compound; symmetry; system; theory; remark; result
LaF3(0001); -; reaction La(CH3)3* → La vacancy + La(CH3)3(g) at a top La atom (originally bonded to 9 F), 1.33 nm² cell; RPBE//r2SCAN+rVV10; not checked against measurements; energy cost of releasing the etch product from the surface into the gas phase 1.68 eV
0.25 ML O(fcc)/Ir(111)-(2×2); -; S atom (bonded to 3 Ir of the surface) of reacted COS (split into CO (on Ir) and S (on Ir)), at a coverage of 0.98/nm²; r2SCAN ΔSCF on r2SCAN+rVV10 geometries; "not checked against measurements; other products may be lower"; "chemical shift of the sulfur 2p3/2 binding energy relative to sulfur bonded to carbon in COS vapour, corrected by adding the work function of the adsorbate-free surface -2.95 eV; initial-state contribution to the S 2p3/2 core-level shift relative to S bonded to C in gas-phase COS, with the work function of the adsorbate-free surface added 1.53 eV; electronic relaxation part of the work-function-corrected sulfur 2p3/2 XPS shift vs. S attached to C in COS vapour (Φ of the adsorbate-free surface added) -4.48 eV"
cubic ZnSe; #216; Li interstitial at the (111) ISF, net charge +1 e; r²SCAN; -; "Q_Bader(Li), lowest-energy fault site 0.89 e; nearest-neighbour distance of Li at the lowest-energy site in the fault 2.621 Å; Bader charge on Li in the bulk-like region far from the fault 0.87 e; dNN(Li) far from the fault 2.472 Å"
β-Si3N4; P63/m; Fe on Si's site, charge -1, spin 5/2, about Cs symmetry, nucleus: Fe with 4 N at 1.89 to 1.90 Å, part of the defect and with the most spin; HSE; "transition-metal guests' couplings missed their lab check; the orbital term is left out, and may be large"; "⁵⁷Fe hyperfine principal value of smallest magnitude -14.7 MHz; ⁵⁷Fe principal HFCC (middle of the three by magnitude) -15.2 MHz; ⁵⁷Fe hyperfine A-tensor principal value (largest in magnitude) -15.5 MHz; core contribution to A_iso(⁵⁷Fe) -27.1 MHz"
model SiOCH: methylated a-SiO2, 2.8 Si-CH3 nm⁻², 1.4 OH nm⁻²; -; "reaction O-H* + Ru(cymene)(chd) → O-Ru(cymene)(chd·H)* (Ru(cymene)(chd) = (1,3-cyclohexadiene)(p-cymene)ruthenium) at a full inhibitor layer of (dimethylamino)trimethylsilane (bound by SiMe3(NMe2) + H* → SiC3H9* + C2H7N; 0.7 per nm²), 1.45 nm² slab cell, gas phase at 10 Pa"; transition-state theory on HSE06-D3(BJ)//r2SCAN+rVV10; "not checked against measurements; from a constrained structure, not a true saddle; one patch of a glass that a learned potential made; the slab may have a lower form; with estimated vibrations"; "Arrhenius activation energy for reaction from the adsorbed state (250 °C) 1.80 eV; log10 of the forward rate constant from the adsorbed state (s⁻¹) at 250 °C -5.5; log10 of the reverse rate constant in s⁻¹ at 250 °C 1.0; log10 of the one-way (forward) rate per site in s⁻¹ at 250 °C, with no reverse reaction -12.8"
clean Al(111); -; "surface Al atom (bonded to 6 Al, and to Cl of the adsorbate; 0.6 Å above the adsorbate-free surface's top heavy atom; one of 2 alike) beside the adsorbed product of the step MoCl4* → MoCl3* + Cl* (earlier: MoCl5 dissociates at its bond to Cl), at a coverage of 0.91/nm²"; PBEsol ΔSCF on r2SCAN+rVV10 geometries; "its lab check passed, but had no case like this; the product may have lower forms"; "Al 2p3/2 binding energy (referenced to the Fermi level, calibrated to one measured line) 72.97 eV; EB(Al 2p3/2) − EB(substrate Al 2p3/2) 0.32 eV"
B1-phase GaN with Zn occupying 8.33% and Si occupying 8.33% of cation sites; -; 0 GPa, Ga40Zn4Si4N48 quasirandom supercell, single configuration; r2SCAN+rVV10; -; "ECN of Ga 5.9; average bond length of Ga 2.098 Å; ECN of Si 6.0; average bond length of Si 1.951 Å; ECN of Zn 5.9; average bond length of Zn 2.176 Å"
reaction Co(Me-amd)2* + O* → Co(CH3NC(CH3)NCH2)(Me-amd)* + OH* on Co(0001); -; Me-amd: N,N'-dimethylacetamidinate; rev-vdW-DF2; this method missed its lab check; barrier height from the separately adsorbed reactants 1.15 eV
tetragonal Ta3Be2; #127; -; r²SCAN; not checked against measurements; "(ħω_p,a)² 17.5 eV²; squared Drude plasma frequency (ħω_p)² along c 33.5 eV²"
initially unpassivated InP(110) with fluorine adsorbed to an areal density of 12.2 atoms/nm²; -; 1.47 nm² supercell; r2SCAN+rVV10; "a rebuilt layer, which a real surface needn't reach; from a provisional projection"; "average In-P back-bond ICOHP before surface modification (bonds that stay intact, surface In that receives 2 added F) -4.53 eV; avg. ICOHP (In–P back bonds, intact), after modification, surface In bound to 2 added F -4.62 eV"
single gas-phase pair of neutral Na and Bi atoms; -; lowest state found, referenced to the free atoms; scalar-relativistic MP2; "not checked against measurements; lacks spin-orbit coupling, which matters here"; "energy relative to the separated atoms at R = 1.5 Å 16.79 eV; energy relative to the separated atoms at R = 1.6 Å 11.96 eV; energy relative to the separated atoms at R = 1.8 Å 6.027 eV; energy relative to the separated atoms at R = 2 Å 2.890 eV; energy relative to the separated atoms at R = 2.2 Å 0.923 eV; energy relative to the separated atoms at R = 2.4 Å -0.143 eV"
GaN (wurtzite), Ca content 8.33% and Zr content 8.33% of cation sites; -; no applied stress, one SQS realization with cell contents Ga40Ca4Zr4N48, uniformly poled (one domain); HSE; the same calculation in r2SCAN+rVV10 missed its lab check; "d33 5.4 pm/V; d31 -2.4 pm/V; d15 -3.7 pm/V; piezoelectric strain coefficient d33,f of a laterally clamped film, along c 3.72 pm/V"